| Formula | System | Functional | Remark | Result |
|---|---|---|---|---|
| amorphous InGaZnO₄ capped with amorphous Al₂O₃ | interstitial O (charge +1; spin moment 1 μB; 5.5 Å into the amorphous InGaZnO4 from the interface; nearest its centre are O at 0.0 Å, O at 1.3 Å and Ga at 2.0 Å) in a stack | PBEsol on HSE06 geometries | atoms' shifts narrowly missed their lab check; one small model of the interface; includes a wider rearrangement of the stack | defect-induced Zn 2p BE shift in the initial-state approximation (one atom, 3.0 Å from the defect center) 0.44 eV; defect-induced O 1s BE shift in the initial-state approximation (one atom, 3.1 Å from the defect center) 0.35 eV; defect-induced Zn 2p BE shift in the initial-state approximation (one atom, 3.1 Å from the defect center) 0.21 eV; initial-state O 1s core-electron binding energy shift (ΔCEBE) induced by the defect on one atom lying 3.2 Å from its centre, the lower in value of 2 classes at that radius 0.08 eV; initial-state contribution to the defect-induced O 1s binding-energy shift ΔEB, averaged over 2 atoms 3.2 Å from the defect center (algebraically higher of 2 distinct shifts at that distance) 0.24 eV; defect-induced Zn 2p BE shift in the initial-state approximation (one atom, 3.2 Å from the defect center) 0.33 eV |
| intermediate 2 for water attack cleaving the Si–Ge bond of Si(GeH₃)(OH)₂–GeH₃, a cluster model of SiGe, in aqueous solution | 4 further explicit waters, in pure water, associative path; at this point: with the bond broken and a new group on the center | B3LYP-D4/C-PCM | - | interatomic distance r(Si-Ge) for the bond to the departing group 4.300 Å |
| CH3CNCH3 adsorbed on Al/Cu-terminated θ-CuAl2(101) | - | rev-vdW-DF2 | - | d(C_ads–Al_surf), shortest 2.06 Å; d(C_ads–Cu_surf), shortest 2.26 Å; d(N_ads–Al_surf), shortest 1.93 Å; d_C–C of the adsorbed species 1.50 Å; longest C–N bond in the adsorbed species 1.47 Å |
| the aqueous cleavage of the Si-O bond of SiF3-OSiH3 (a cluster model of SiO2) by acid hydrolysis with H3O⁺ | 6 further explicit waters, etchant at 1 mol/L, associative path | ωB97M-V/SMD//B3LYP-D4 | this method missed its lab check; probably too high, as the hydronium must stay beside the bond | relative electronic energy of the pre-reactive complex (separated reactants set to zero) -29.2 kJ mol⁻¹; electronic energy of TS1 (Si–O bond formation) relative to the isolated reactants -26.6 kJ mol⁻¹; electronic energy of the first intermediate (adduct) relative to the separated reactants -45.1 kJ mol⁻¹; electronic energy of TS2 (H transfer) relative to the separated reactants -40.0 kJ mol⁻¹; relative electronic energy of the second intermediate (adduct, separated reactants set to zero) -46.5 kJ mol⁻¹; electronic energy of TS3 (H transfer) relative to the separated reactants -21.9 kJ mol⁻¹ |